tetragonal Ba3Sr3Ge2S2 in P-4m2, No. 115 | PET-OMat-S (machine-learned potential) | min. optical phonon freq. at Γ (imag. as negative): -49.83 cm⁻¹
rhombohedral CoPt2Cu2 in R3m, No. 160 | EAM (force field) | min. optical phonon freq. at Γ (imag. as negative): 41.83 cm⁻¹
Mg4Te3Se in P-43m | PET-OMat-S+D3(BJ) (machine-learned potential) | min. optical phonon freq. at Γ (imag. as negative): 45.58 cm⁻¹
monoclinic CdInS2Cl in P2/m, No. 10 | DFT-LDA | min. optical phonon freq. at Γ (imag. as negative): 23.18 cm⁻¹